{"formula": "tetragonal SrTiO3", "case": "osmium replacing titanium (OsTi), total spin moment of 2 μB in the 0 charge state and 1 μB in the -1 charge state", "xc": "r²SCAN", "remark": "depends on the cell's size; may include a distortion of the host itself", "generalised configuration coordinate offset ΔQ between the 0 and -1 charge states [amu^½ Å]": 1.37, "ΔR_max between charge states 0 and -1 [angstrom]": 0.06}
{"formula": "InGaZnO4", "sg": "P2/m", "case": "Al on Ga's site next to a vacancy of Ga, with its cations ordered, net spin 0 μB at charge -1 and 1 μB at charge -2, in a metastable form at charge -1", "xc": "DD-r2SCAN", "remark": "one charge is never the lowest (negative U); a lower electronic state was found", "generalised configuration coordinate offset ΔQ between the -1 and -2 charge states [amu^½ Å]": 1.86, "ΔR_max between charge states -1 and -2 [angstrom]": 0.11}
{"formula": "zinc blende SiGe", "case": "vacancy–boron defect pair (VSi–BSi), atomically ordered alloy, net magnetization 1 μB/cell (q = 0), 2 μB/cell (q = -1)", "xc": "HSE", "remark": "the spin is unsure", "generalised configuration coordinate offset ΔQ between the 0 and -1 charge states [amu^½ Å]": 3.17, "ΔR_max between charge states 0 and -1 [angstrom]": 0.17}
{"formula": "HfZrO4", "sg": "#7", "case": "aluminum replacing hafnium (AlHf), total spin moment of 1 μB in the 0 charge state and 0 μB in the -1 charge state", "xc": "DD-r2SCAN", "remark": "the same atoms are lower as another defect", "generalised configuration coordinate offset ΔQ between the 0 and -1 charge states [amu^½ Å]": 3.23, "ΔR_max between charge states 0 and -1 [angstrom]": 0.22}
{"formula": "wurtzite GaN", "sg": "P63mc", "case": "Be on Ga's site next to a vacancy of Ga, net spin 1 μB at charge +1 and 0 μB at charge 0, in a metastable form at charge 0", "xc": "HISS", "remark": "the same atoms are lower as another defect", "generalised configuration coordinate offset ΔQ between the +1 and 0 charge states [amu^½ Å]": 1.63, "ΔR_max between charge states +1 and 0 [angstrom]": 0.13}
{"formula": "cubic Y2O3", "sg": "#206", "case": "germanium replacing yttrium (GeY), Y site with 6 O ligands, mean bond length 2.28 Å, net spin moment 0 μB when the charge is -1 and 1 μB when it is -2, metastable geometry at charge -1", "xc": "HSE", "generalised configuration coordinate offset ΔQ between the -1 and -2 charge states [amu^½ Å]": 5.91, "ΔR_max between charge states -1 and -2 [angstrom]": 0.63}
{"formula": "rhombohedral perovskite LaAlO3", "case": "lanthanum vacancy (VLa), total spin moment of 3 μB in the 0 charge state and 2 μB in the -1 charge state", "xc": "DD-r2SCAN", "remark": "the spin is unsure", "generalised configuration coordinate offset ΔQ between the 0 and -1 charge states [amu^½ Å]": 3.05, "ΔR_max between charge states 0 and -1 [angstrom]": 0.22}
{"formula": "zinc-blende ZnS", "sg": "F-43m", "case": "N on S's site, net spin 1 μB at charge +2 and 0 μB at charge +1", "xc": "HISS", "remark": "it has rearranged away from the named sites", "generalised configuration coordinate offset ΔQ between the +2 and +1 charge states [amu^½ Å]": 6.62, "ΔR_max between charge states +2 and +1 [angstrom]": 0.59}
{"formula": "zinc blende SiC", "case": "cobalt replacing silicon (CoSi), total spin moment of 4 μB in the -1 charge state and 3 μB in the -2 charge state", "xc": "HISS", "remark": "the spin is unsure", "generalised configuration coordinate offset ΔQ between the -1 and -2 charge states [amu^½ Å]": 0.50, "ΔR_max between charge states -1 and -2 [angstrom]": 0.04}
{"formula": "2H-AlN", "case": "technetium replacing aluminum (TcAl), spin-polarized, total moment 4 μB at charge state 0 and 5 μB at charge state -1, not the lowest-energy structure but a metastable one at charge state 0", "xc": "DD-r2SCAN", "generalised configuration coordinate offset ΔQ between the 0 and -1 charge states [amu^½ Å]": 1.99, "ΔR_max between charge states 0 and -1 [angstrom]": 0.27}
{"formula": "diamond cubic Si", "case": "zinc–sulfur defect pair (ZnSi–SSi), total spin moment of 1 μB in the +1 charge state and 0 μB in the 0 charge state", "xc": "DD-r2SCAN", "generalised configuration coordinate offset ΔQ between the +1 and 0 charge states [amu^½ Å]": 1.18, "ΔR_max between charge states +1 and 0 [angstrom]": 0.07}
{"formula": "rock salt MgO", "case": "nitrogen replacing oxygen (NO), total spin moment of 1 μB in the +2 charge state and 2 μB in the +1 charge state", "xc": "HISS", "remark": "one charge is never the lowest (negative U)", "generalised configuration coordinate offset ΔQ between the +2 and +1 charge states [amu^½ Å]": 4.85, "ΔR_max between charge states +2 and +1 [angstrom]": 0.78}
{"formula": "β-Si3N4", "case": "titanium–carbon defect pair (TiSi–CSi), spin-polarized, total moment 0 μB at charge state 0 and 1 μB at charge state -1, not the lowest-energy structure but a metastable one at charge state 0", "xc": "r²SCAN", "generalised configuration coordinate offset ΔQ between the 0 and -1 charge states [amu^½ Å]": 1.00, "ΔR_max between charge states 0 and -1 [angstrom]": 0.09}
{"formula": "cubic In2O3", "case": "interstitial nitrogen (N_{i}), total spin moment of 2 μB in the +1 charge state and 1 μB in the 0 charge state", "xc": "DD-r2SCAN", "generalised configuration coordinate offset ΔQ between the +1 and 0 charge states [amu^½ Å]": 2.60, "ΔR_max between charge states +1 and 0 [angstrom]": 0.14}
{"formula": "ZB InP", "case": "antimony replacing indium (SbIn), total spin moment of 1 μB in the +1 charge state and 0 μB in the 0 charge state", "xc": "HISS", "generalised configuration coordinate offset ΔQ between the +1 and 0 charge states [amu^½ Å]": 1.83, "ΔR_max between charge states +1 and 0 [angstrom]": 0.10}
{"formula": "rutile (TiO2)", "case": "palladium replacing titanium (PdTi), total spin moment of 1 μB in the -1 charge state and 2 μB in the -2 charge state", "xc": "r²SCAN", "remark": "depends on the cell's size", "generalised configuration coordinate offset ΔQ between the -1 and -2 charge states [amu^½ Å]": 1.51, "ΔR_max between charge states -1 and -2 [angstrom]": 0.13}